DFT results

AlN(10-10), with one NH2 on each top Al and one H on each top N, band of the Al-N stretch of NH2 bonded to Al (the higher in wavenumber of 2 such; one mode per cell) at the reacting site before the step N-H* + HfCl4 → N-HfCl3* + HCl, 0.9 nm² cell / rev-vdW-DF2 / average length of the bonds undergoing the stretching vibration 1.844 Å
uncovered (111) face of iridium, band of the C-H stretch of CH3 bonded to N (the 3rd highest in wavenumber of 3 such; one mode per cell) at the reacting site before the step NMe2* + H* → HNMe2 (earlier: HNMe2 dissociates at a bond to H), 1.0 nm² supercell / GGA-PBEsol / average length of the bonds undergoing the stretching vibration 1.123 Å
α-cristobalite SiO2(101) with 4.9 single silanols per nm², band of the symmetric Si-C stretch of CH3 bonded to Si (one mode per cell) at the reacting site after the step O-H* + SiMe3(NMe2) → O-SiMe3* + HNMe2, 1.6 nm² cell / GGA-PBEsol (remark: the product may have lower forms) / average length of the bonds undergoing the stretching vibration 1.867 Å
β-Si3N4(0001) surface terminated with 6.0 OH and 6.0 NH per nm², band of the N-H stretch of weakly hydrogen-bonded NH bonded to two Si (one mode per cell) at the reacting site after the step O-H* + SiMe3(NMe2) → O-SiMe3* + HNMe2, 1.5 nm² supercell / rev-vdW-DF2 (remark: the product may have lower forms) / average length of the bonds undergoing the stretching vibration 1.022 Å
otherwise clean Si(001)-(2×1) surface, band of the Si-Cl stretch of Cl bonded to Si (one mode per cell) at the reacting site before the step Cl* + H* → HCl(g) (at the two atoms of one dimer (Si-Cl and Si-H)), 2.4 nm² supercell / r2SCAN+rVV10 / average length of the bonds undergoing the stretching vibration 2.076 Å / longitudinal Cartesian force constant between the bonded atoms 13.6 eV/Å²
(-111) facet of monoclinic HfO2 hydroxylated to 2.3 terminal and 2.3 bridging OH sites per nm², band of the symmetric Mo-O stretch of O bonded to Hf and Mo (one mode per cell) at the reacting site before the step O-H* + O-MoO2Cl* → (O)2MoO2* + HCl (earlier: MoO2Cl2 binds at O-H and loses Cl as HCl), 1.3 nm² supercell / r2SCAN+rVV10 (remark: other bonds also changed, which the equation doesn't show) / average length of the bonds undergoing the stretching vibration 1.762 Å / longitudinal Cartesian force constant between the bonded atoms 33.3 eV/Å²
bare Co(0001), band of the Co-S stretch of S bonded to C and three Co (mixed with the skeletal bend at S bonded to C and three Co; skeletal bend at Co bonded to 9 Co and S; the higher in wavenumber of 2 such; one mode per cell) at the reacting site after the step EtSH → SEt* + H* (EtSH dissociates at a bond to H), 0.8 nm² cell / rev-vdW-DF2 (remark: the product may have lower forms) / average length of the bonds undergoing the stretching vibration 2.192 Å
bare Mo(110), band of the symmetric Mo-C stretch of CH2 bonded to C and three Mo (mixed with the skeletal bend at CH2 bonded to C and three Mo; skeletal bend at Mo bonded to C and 10 Mo; one mode per cell) at the reacting site after the step ZnEt2 → ZnEt* + Et*, 1.1 nm² cell / rev-vdW-DF2 (remark: the product may have lower forms) / average length of the bonds undergoing the stretching vibration 2.287 Å
uncovered (111) face of rhodium, band of the symmetric N-C stretch of CH3 bonded to N (one mode per cell) at the reacting site before the step NMe2* + H* → HNMe2 (earlier: HNMe2 dissociates at a bond to H), 1.0 nm² supercell / rev-vdW-DF2 / average length of the bonds undergoing the stretching vibration 1.471 Å
bare Ru(0001), band of the C-H stretch of CH3 bonded to N (the 4th highest in wavenumber of 7 such; 5 modes per cell) at the reacting site after the step Ta(NMe2)5 → Ta(NMe2)4* + NMe2*, 1.0 nm² cell / rev-vdW-DF2 (remark: the product may have lower forms) / average length of the bonds undergoing the stretching vibration 1.110 Å
Si0.5Ge0.5(100) with OH bonded to each dimer's Si and H bonded to its Ge, alternating from side to side along the dimer row, band of the Ge-H stretch of GeH bonded to Ge and two Si (one mode per cell) at the reacting site after the step O-H* + Hf(NMe2)4 → O-Hf(NMe2)3* + HNMe2, 1.2 nm² supercell / rev-vdW-DF2 (remark: one random arrangement of the alloy; the product may have lower forms) / average length of the bonds undergoing the stretching vibration 1.564 Å
hydroxylated α-Al2O3(0001), with 15.3 bridging OH per nm², band of the O-H stretch of hydrogen-bonded OH bonded to two Al (2 modes per cell) at the reacting site after the step O-SiMe3* + TiCl4 → O-TiCl3* + SiMe3Cl (earlier: SiMe3(NMe2) binds at O-H and loses NMe2 as HNMe2), 1.4 nm² cell / r2SCAN+rVV10 (remark: the product may have lower forms) / average length of the bonds undergoing the stretching vibration 0.963 Å / longitudinal Cartesian force constant between the bonded atoms 47.3 eV/Å² / H···Cl/O hydrogen-bond distance 2.11 Å
amorphous InGaZnO4 slab bearing 6.9 OH per square nanometer of surface, band of the Ga-O stretch of OH bonded to Ga (mixed with the bend of OH bonded to two Zn; the lower in wavenumber of 2 such; one mode per cell) at the reacting site before the step O-HfCl3* + H2O → O-HfCl2(OH)* + HCl (earlier: HfCl4 binds at O-H and loses Cl as HCl), 1.2 nm² supercell / r2SCAN+rVV10 (remark: one small patch, and a learned potential made the glass; other bonds also changed, which the equation doesn't show) / average length of the bonds undergoing the stretching vibration 1.815 Å / longitudinal Cartesian force constant between the bonded atoms 17.2 eV/Å² / proportion of the band due to the named motion 66 %
clean p(2×2)-reconstructed Ge(100) surface with asymmetric dimers, band of the Ge-N stretch of N bonded to two C and Ge (the higher in wavenumber of 2 such; one mode per cell) at the reacting site after the step Hf(NEtMe)4 → Hf(NEtMe)3* + NEtMe*, 1.3 nm² supercell / rev-vdW-DF2 (remark: the product may have lower forms) / average length of the bonds undergoing the stretching vibration 1.889 Å